Crystal, Symmetry, Case, Functional, Remark, Result
"CF4 adsorbed on Ge(100)-(2×1), with one Cl on each dimer atom", -, "coverage 0.78 per nm², intact", ωB97M-V//r²SCAN+rVV10, not checked against measurements, adsorption energy (negative if bound) -0.14 eV
3C-carborundum, -, "N–vacancy complex (NC–VSi), 3C polytype, charge -1, spin 1, about C3v symmetry, nucleus: C with 4 Si at 1.88 to 1.91 Å, 2.97 Å from the atom with the most spin, mean of 6 alike", r²SCAN on HSE06 geometries, in a test radical the isotropic part was over 25% off the all-electron value, isotropic ¹³C hyperfine coupling constant 7.75 MHz; b(¹³C) (where A∥ = a + 2b) 1.78 MHz
gaseous AsCl2(OiPr), -, name: dichloro(isopropoxy)arsine, ωB97M-V//ωB97X-D3(BJ), -, As 4p contribution to the orbital occupied by the extra electron at the optimized anion geometry 73 %; Cl 3p contribution to the orbital occupied by the extra electron at the optimized anion geometry 18 %; O 2p contribution to the orbital occupied by the extra electron at the optimized anion geometry 5 %; excess-electron orbital RMS radius (optimised anion) 1.8 angstrom
otherwise H-covered Ge(001)-2×1, -, "reaction Cl* + H* → HCl(g) (recombinative desorption) at neighbouring atoms of two dimers in one row (Ge-Cl and Si-H), 2.56 nm² cell", HSE06-D3(BJ)//r²SCAN+rVV10, not checked against measurements, E_rxn to fully separated products 2.67 eV
a shorted capacitor of polar (Pca21) HfO2 (001) between Mo(110) electrodes, -, "8 cation planes thick, bcc Mo strained to fit the film, abrupt single-domain model, polarization counted from cubic fluorite, with 1/2 O removed and 1/2 N added for each outermost cation at its top interface, at the bottom electrode", LDA on r²SCAN+rVV10 geometries, the same calculation in r2SCAN+rVV10 missed its lab check; includes any change in the interface's bonding, Φn(P away from electrode) − Φn(P toward electrode) -0.52 eV
the reaction CH2CC* → CHCC* + H* on Al-terminated D023-ZrAl3(110), -, -, rev-vdW-DF2, not checked against measurements, reaction energy with each species adsorbed separately 0.05 eV
methyl-terminated OSG (SiCOH) with Me/Si ≈ 0.33 (Si₃₀C₁₀O₅₅H₃₀ cell), -, "reaction Si-CH3 + CH3OH → Si-OCH3 + CH4 of one molecule with one Si-CH3 bond, scissile bond of 1.83 Å chosen to give a low-energy product, attacked Si center bearing 3 O and 1 C, departing C bearing 3 H and 1 Si, angled 110°, 111° and 112° from that bond", rev-vdW-DF2 on r²SCAN+rVV10 geometries, the same calculation in r2SCAN+rVV10 missed its lab check on reaction energies; the glass is a bond-switching model, "net reaction energy (zero at infinitely separated molecule and glass, byproduct evolved as free gas, exothermic negative) -1.30 eV"
hafnium zirconate (HfZrO₄), Pc, "Al–Y complex (AlHf–YZr), polar orthorhombic phase, Hf and Zr in alternate (001) planes, charge -1, spin 1/2, about C1 symmetry, nucleus: Y with 7 O at 2.13 to 2.45 Å, part of the defect, 2.45 Å from the atom with the most spin", DD-PBE0 on HSE06 geometries, this charge is never the stable one, local spin population from Voronoi analysis -0.003 electrons
"initially bare MgO(100), then modified (O replaced by 2 Cl: 5.7 per nm²)", -, "recoil ejection of Mg from the surface, kick along the outward normal to the Mg atom, which has 6 Mg-Cl bonds to the surface and lies 1.42 Å below the highest atom, 1.41 nm² cell at 0 K, one trajectory after a recoil of 11.52 eV", r²SCAN molecular dynamics, -, upward displacement of the Mg atom at 5.68 fs 0.54 angstrom; upward displacement of the Mg atom at 11.53 fs 1.08 angstrom; upward displacement of the Mg atom at 16.58 fs 1.52 angstrom; upward displacement of the Mg atom at 22.86 fs 2.06 angstrom; upward displacement of the Mg atom at 29.65 fs 2.58 angstrom; upward displacement of the Mg atom at 36.03 fs 3.02 angstrom
α-cristobalite SiO2(101) with 4.9 single silanols per nm², -, "surface O atom (bonded to H and Si, and to Sc of the adsorbate; level with the adsorbate-free surface's top heavy atom) beside the adsorbed product of the step O-Sc(C5H5)2* + O3 → O-Sc(C5H5)(C5H5O3)* (earlier: ScCp3 binds at O-H and loses Cp as CpH), coverage 0.61 per nm²", HSE06 ΔSCF on r²SCAN+rVV10 geometries, "its lab check passed, but had no case like this; the product may have lower forms", "EB(O 1s) (adsorbate-free surface E_vac = 0, calibrated to one experimental line) 539.65 eV; O 1s chemical shift referenced to the substrate's own O 1s line 1.70 eV"
reaction Rh(MeCp)(chd)* → Rh(cyclo[C(CH2)CHCHCHCH])(chd)* + H* on Rh(111) precovered with 7.6 O per nm², -, "1.57 nm² cell, chd: 1,3-cyclohexadiene", harmonic transition-state theory on optB88-vdW//rev-vdW-DF2, "the same calculation in rev-vdW-DF2 missed its lab check on clean surfaces' barriers; includes a transfer of charge that depends on the cell, and is probably overstated; the layer has a lower arrangement that the search missed; the barrier may be too high, as the path starts above the reactants' lowest state; the layer rearranges into a higher form than its reference, and a lower one may exist; the search may have missed a lower arrangement of the layer; may be too fast, as any rise to the separated fragments isn't counted", log10 of the forward rate constant in s⁻¹ at 200 °C 1.1; log10 of the forward rate constant in s⁻¹ at 300 °C 3.0; log10 of the forward rate constant in s⁻¹ at 400 °C 4.4
"Mg hopping along the Rh/TiN coincidence interface (Rh(111) ∥ TiN(111), N-terminated)", -, "16:13 surface unit cells, twist angle 13.9°, in-plane strain in TiN of -0.4% and -0.4%", DFT-PBEsol, the same calculation in r2SCAN missed its lab check; an idealized interface, Em(Mg_Rh–V_Rh) along [1̄01] 2.14 eV; Em(Mg_Rh–V_Rh) along [12̄1] 2.14 eV
m-hafnium dioxide, -, "La–S complex (LaHf–SO), q = +1, 3-fold coordinated O site, host O–Hf bond lengths 2.04–2.14 Å", DFT (r2SCAN), -, "net Bader charge of one oxygen atom located 2.4 Å from the center of the defect, for the lower-valued of 2 kinds of site there -1.35 e; Bader charge of one O atom 2.4 Å from the defect center (higher value of the 2 types at that distance) -1.29 e; Bader partial charge q on one oxygen atom lying 2.6 Å from the defect center -1.34 e; Hf Bader charge (mean of 2 atoms, 2.6 Å from defect centre) 2.54 e; Bader partial charge q on one oxygen atom lying 2.8 Å from the defect center -1.28 e; net Bader charge of one oxygen atom located 2.9 Å from the center of the defect, for the lower-valued of 2 kinds of site there -1.29 e"
bare (0001)-oriented slab of hexagonal La₂O₃, -, "Si atom (in C3H9Si; bonded to 3 C, and to O of the surface) of reacted SiHMe3 (split into C3H9Si (on O) and H (on La)), surface coverage 0.83 nm⁻²", PBEsol ΔSCF on r²SCAN+rVV10 geometries, "its lab check passed, but had no case like this; other products may be lower; a little less sure, as it converged slowly", "EB(Si 2p3/2) (adsorbate-free surface E_vac = 0, calibrated to one experimental line) 105.36 eV"
(110) surface of silicon with every outermost atom terminated by a single fluorine atom, -, "etch step F2(g) → F (on a further Si) + F (on the site's neighbour Si), with the surface's Si-Si parted (the first reaction of F2 near the Si-Si chain bond of (*Si)(*SiF)2SiF), 1.25 nm² supercell", RPBE//r²SCAN+rVV10, r2SCAN+rVV10 missed its lab check on barriers; a lower path may exist; another bond may react more easily, activation energy from the adsorbed state 0.20 eV; transition-state energy relative to the separated reactants 0.31 eV; reverse activation energy 5.87 eV; overall activation energy (maximum energy increase from any state to any subsequent state) 0.31 eV
hydroxylated alpha-phase Al₂O₃ (0001) with 15.3 × 10¹⁴ bridging OH groups per cm², -, "surface O atom (bonded to H and 2 Al, and to Al of the adsorbate; level with the adsorbate-free surface's top heavy atom) beside the adsorbed product of the step O-AlMeCl* + O3 → O-AlCl(CH2-OOOH)* (earlier: AlMe2Cl monomer binds at O-H and loses Me as CH4), surface coverage 0.73 nm⁻²", HSE06 ΔSCF on r²SCAN+rVV10 geometries, "its lab check passed, but had no case like this; the product may have lower forms", "EB(O 1s) (adsorbate-free surface E_vac = 0, calibrated to one experimental line) 536.59 eV; O 1s chemical shift referenced to the substrate's own O 1s line 2.43 eV"
gaseous AlH(OtBu), -, name: (tert-butoxo)hydridoaluminium, G0W0@ωB97X-D3(BJ)//ωB97X-D3(BJ), not checked against measurements, "binding energy of occupied level 7 counted down from the HOMO, degenerate levels counted once 13.3 eV; binding energy of occupied level 8 counted down from the HOMO, degenerate levels counted once 13.7 eV; binding energy of occupied level 9 counted down from the HOMO, degenerate levels counted once 13.8 eV; binding energy of occupied level 10 counted down from the HOMO, degenerate levels counted once 14.2 eV; binding energy of occupied level 11 counted down from the HOMO, degenerate levels counted once 15.6 eV; binding energy of occupied level 12 counted down from the HOMO, degenerate levels counted once 16.2 eV"
sinoite (disilicon dinitride oxide), -, "F–P complex (FO–PSi), charge -1, spin 1/2, about C1 symmetry, nucleus: Si with 1 O at 1.63 Å and 3 N at 1.70 to 1.73 Å, 4.7 Å from the atom with the most spin", r²SCAN on HSE06 geometries, this charge is never the stable one, local spin population from Voronoi analysis 0.012 electrons
the reaction CH3CH(CH3)OH* → CH3CH(CH2)OH* + H* on Mo(110) precovered with 1.7 C6H6 per nm², -, 1.75 nm² cell, optB88-vdW//rev-vdW-DF2, the same calculation in rev-vdW-DF2 missed its lab check on clean surfaces' barriers; the clean surface's cell may differ in width, difference in gas-referenced transition-state energy between the covered and clean surfaces (covered − clean) 0.40 eV
gaseous SbMe2(iPr), -, name: isopropyldimethylantimony, binary-encounter-Bethe (BEB) theory on G0W0 levels//ωB97X-D3(BJ), not checked against measurements, "σ_ion (total, electron impact, 10 eV) 0.497 Å²; σ_ion (total, electron impact, 12 eV) 1.54 Å²; σ_ion (total, electron impact, 15 eV) 3.86 Å²; σ_ion (total, electron impact, 20 eV) 8.83 Å²; σ_ion (total, electron impact, 30 eV) 15.5 Å²; σ_ion (total, electron impact, 50 eV) 20.2 Å²"
wurtzite zinc monoxide, P6₃mc, "Al–Sn complex (AlZn–SnZn), charge +1, Cs symmetry, local vibrational mode: the 3rd highest of 7", DFT (r2SCAN), the structure may be metastable in r2SCAN, fraction of the mode's kinetic energy localized on the defect's Al atom 0.37; normalized kinetic energy distribution (KED) weight in the mode for a neighboring O atom 1.79 Å away from the defect's Al 0.28; fraction of the mode's kinetic energy on an O atom 1.78 Å from the defect's Al (larger fraction of 2 such atoms) 0.14; KE(O)/KE(mode) for O at 1.78 Å from defect Al (lower ratio of 2 such atoms) 0.11; normalized kinetic energy distribution (KED) weight in the mode for a neighboring O atom 1.76 Å away from the defect's Al 0.05; inclination to the c axis of the motion of the aluminum atom in the defect 68 degrees
"Ga and Y co-doped wurtzite AlN (12.5% and 12.5% of cation sites, respectively)", -, "zero external stress, single Al₃₆Ga₆Y₆N₄₈ SQS cell, concerted ferroelectric switching via layered hexagonal geometry", DFT-PBEsol, -, Ps = ΔP/2 along the c axis 124.1 μC/cm2
PH₃ on an unpassivated rutile GeO₂(110) surface, -, molecularly adsorbed at 0.93 per nm², r²SCAN+rVV10, -, minimum P-Ge distance between adsorbate P and surface Ge 2.47 angstrom; largest change in P-H bond length on adsorption -0.015 angstrom
adsorbate-free Cu (100) facet, -, "F atom (bonded to 2 Cu of the surface; F-surface Cu 2.01 Å) of reacted SF6 (split into F3S (with no bond to the surface) and 3 × F (on Cu)), surface coverage 0.99 nm⁻²", r²SCAN ΔSCF on r²SCAN+rVV10 geometries, not checked against measurements; other products may be lower, "ΔBE(F 1s) vs. F bonded to S in SF₆(g) (adsorbate-free surface work function Φ added) -7.26 eV; F 1s BE shift, initial-state part (adsorbate-free surface WF added, reference: F bonded to S in gas-phase SF₆) -3.08 eV; F 1s BE shift due to final-state effects, referenced to F bound to S in SF₆ vapor (WF of the adsorbate-free surface added to the BE) -4.18 eV"